Computed values

crystal  system  method  remark  absolute IR intensity A per cell (E-field perpendicular to the surface) [km/mol]
Si(100)-(2×1), with one H on each dimer atom  band of the bend of CH bonded to two C (mixed with the C-C stretch of CH bonded to two C; the highest in wavenumber of 9 such; one mode per cell) at the reacting site after the step Si-H* + SiPh(OMe)3 → Si-SiPh(OMe)2* + MeOH, 1.2 nm² cell  rev-vdW-DF2  not checked against measurements; the product may have lower forms  0.1